Computed values

1. triclinic In₄Mg₄Ba₅ (P-1), neutral Ba vacancy (4-fold site), 26-atom cell: PBEsol density of states within about 0.4 eV of the Fermi energy 0.807 states/eV per atom
2. orthorhombic AlSc₇N₈ (Pmmm): HSE06 calculated largest spacing between adjacent energy levels near the Fermi level 1.085 eV, calculated gap between the highest occupied and lowest unoccupied levels 1.085 eV
3. Ni8AgCu3Sn4 (P4/mmm), Sb substituting for Sn (next to 4 Ag, 2 Cu and 8 Ni), 1 in 8: N12 (remark: doubtful: it includes the strain energy of another functional's geometry) energy of substitution 0.07 eV
4. monoclinic Al₄In₄P₃As₅ (Cm), neutral P-on-As antisite (site 2 of 5), 32-atom cell, from the pure elements: PBEsol energy of formation -0.14 eV
5. Cs2SnCl2I2 (I4/mmm): HSE12s calculated band-gap energy 2.09 eV; vs measured: band gap = 2.62 eV
6. VPt2S4Te2 (P-1), neutral Te-on-V antisite, 36-atom cell, from the pure elements: rVV10 energy of formation 2.16 eV
7. monoclinic Sn₃ZnMgO₈ (Cm), neutral native Sn interstitial, 26-atom cell: r2SCAN calculated largest spacing between adjacent energy levels near the Fermi level 1.425 eV, calculated gap between the highest occupied and lowest unoccupied levels 1.425 eV
8. La8Sn5Te (I-4), neutral Sn vacancy (site 2 of 2), 28-atom cell: PBEsol density of states within about 0.4 eV of the Fermi energy 0.956 states/eV per atom